Calculated properties

(001)-oriented CaF6In surface (Fm-3m, No. 225), thickness t = 4.3 Å by LDA → mean density of states in a window of roughly ±0.2 eV centred on EF 2.455 states/eV per atom
PdZrAs2 (P4/nmm), (101) surface, 14.2 Å film by r2SCAN+SOC → mean density of states in a window of roughly ±0.2 eV centred on EF 0.482 states/eV per atom
(100)-oriented In2Rh2Sn surface (P4/mbm, No. 127), thickness t = 7.1 Å by vdW-DF-cx → mean density of states in a window of roughly ±0.2 eV centred on EF 0.674 states/eV per atom
(010)-oriented Ag5BaGa2 surface (Immm, No. 71), thickness t = 11.3 Å by r2SCAN (remark: doubtful) → mean density of states in a window of roughly ±0.2 eV centred on EF 0.517 states/eV per atom
YNiAl4Ge2 (R-3m), (11-20) surface, 10.2 Å film by r2SCAN → mean density of states in a window of roughly ±0.2 eV centred on EF 0.257 states/eV per atom
BC3Sc3, (110)-cut slab, slab thickness of about 12 Å, indexed in the ordered cell, Sc atoms nearest the surface replaced with Mg by HSE06 → mean density of states in a window of roughly ±0.2 eV centred on EF 0.263 states/eV per atom
(100)-oriented Ca2P3Pd2Pt2 surface (I-4m2, No. 119), thickness t = 4.1 Å by PBEsol → mean density of states in a window of roughly ±0.2 eV centred on EF 0.534 states/eV per atom
Ba2Sr2Zn, (001) film, about 13 Å thick (on the ordered crystal's own axes), with La for the outermost Sr by HSE06 → mean density of states in a window of roughly ±0.2 eV centred on EF 1.675 states/eV per atom
Sr2IrAuIn4 (Amm2), (010) surface, 11.2 Å film by r2SCAN → mean density of states in a window of roughly ±0.2 eV centred on EF 0.615 states/eV per atom
CaRhSn2, (001)-cut slab, t ≈ 15 Å, outermost Sn atoms replaced with Ga by HSE06 → mean density of states in a window of roughly ±0.2 eV centred on EF 0.323 states/eV per atom
(110)-oriented Ga5PtRh4 surface (P4/mmm, No. 123), thickness t = 8.3 Å by HSEsol → mean density of states in a window of roughly ±0.2 eV centred on EF 0.306 states/eV per atom
CoO6Pt2, (10-10)-cut slab, slab thickness of about 13 Å, indexed in the ordered cell, O atoms nearest the surface replaced with Se by HSE06 → mean density of states in a window of roughly ±0.2 eV centred on EF 0.127 states/eV per atom, spin polarization P close to the Fermi level -43.80 %, largest local magnetic moment (spin contribution) 3.121 μ_B
(11-20)-oriented CNTaW surface (P-6m2, No. 187), thickness t = 7.3 Å by HISS → mean density of states in a window of roughly ±0.2 eV centred on EF 0.384 states/eV per atom
(010)-oriented S6Y5 surface (C2/m, No. 12), thickness t = 11.5 Å by HSE06 → mean density of states in a window of roughly ±0.2 eV centred on EF 0.325 states/eV per atom
(010)-oriented Ni3Sb2Sn2 surface (Cm, No. 8), thickness t = 4.0 Å by PBEsol → mean density of states in a window of roughly ±0.2 eV centred on EF 0.596 states/eV per atom
Cu3Ir (P6_3/mmc, No. 194) by optB88-vdW → mean density of states in a window of roughly ±0.2 eV centred on EF 0.890 states/eV per atom
Hf3N3Zr (R3m, No. 160) by PBEsol (remark: doubtful: the average over energy may be far from the value at the Fermi level itself, and can even change the other way) → mean density of states in a window of roughly ±0.2 eV centred on EF 0.622 states/eV per atom
MgLaIr2Ge2 (P-3m1), (10-10) surface, 3.7 Å film by r2SCAN → mean density of states in a window of roughly ±0.2 eV centred on EF 0.527 states/eV per atom
TaW6 (I4/mmm, No. 139) by PBEsol → mean density of states in a window of roughly ±0.2 eV centred on EF 0.349 states/eV per atom
(100)-oriented Ir2Sn3 surface (C2/c, No. 15), thickness t = 9.9 Å by PBEsol → mean density of states in a window of roughly ±0.2 eV centred on EF 0.499 states/eV per atom
(110)-oriented rock-salt dysprosium monosulfide surface, thickness t = 3.9 Å by BEEF-vdW (remark: not the ground state) → mean density of states in a window of roughly ±0.2 eV centred on EF 3.329 states/eV per atom, spin polarization P close to the Fermi level -83.26 %, largest local magnetic moment (spin contribution) 4.263 μ_B
(110)-oriented BCoNi2 surface (Cmcm, No. 63), thickness t = 10.3 Å by PBEsol → mean density of states in a window of roughly ±0.2 eV centred on EF 1.061 states/eV per atom, spin polarization P close to the Fermi level -54.98 %, largest local magnetic moment (spin contribution) 1.606 μ_B
Hf3S2SeTe3 (R3), sheet, 2 layers by rVV10 → mean density of states in a window of roughly ±0.2 eV centred on EF 0.222 states/eV per atom
Rb2AgNiF6 (Fm-3m) by r2SCAN+rVV10 → mean density of states in a window of roughly ±0.2 eV centred on EF 0.155 states/eV per atom, spin polarization P close to the Fermi level 99.99 %, largest local magnetic moment (spin contribution) 1.350 μ_B
(001)-oriented AlCuNi surface (Cmcm, No. 63), thickness t = 5.7 Å by r2SCAN (remark: doubtful) → mean density of states in a window of roughly ±0.2 eV centred on EF 0.395 states/eV per atom
Cu2Sn3, (0001)-cut slab, roughly 13 angstroms thick by HSE06 → mean density of states in a window of roughly ±0.2 eV centred on EF 0.428 states/eV per atom
(110)-oriented CsCl-type thorium monoantimonide surface, thickness t = 10.8 Å by v2-sregTM → mean density of states in a window of roughly ±0.2 eV centred on EF 0.903 states/eV per atom
BaLa2Co (R3m), (11-20) surface, 4.1 Å film by PBEsol → mean density of states in a window of roughly ±0.2 eV centred on EF 1.048 states/eV per atom
PtPdCu2, (110) film, about 8 Å thick, with Ag for the outermost Cu by HSEsol → mean density of states in a window of roughly ±0.2 eV centred on EF 0.550 states/eV per atom
Y4RuNi3 (P4/mmm), (110) surface, 11.8 Å film by SOGGA → mean density of states in a window of roughly ±0.2 eV centred on EF 0.739 states/eV per atom
Hf2TaNbGe2 (Immm), (001) surface, 7.3 Å film by r2SCAN+SOC → mean density of states in a window of roughly ±0.2 eV centred on EF 0.524 states/eV per atom
titanium(II) telluride (TiTe) (P4/nmm, No. 129) by rVV10 → mean density of states in a window of roughly ±0.2 eV centred on EF 0.827 states/eV per atom, ⟨vF⟩ 1.987 10⁵ m/s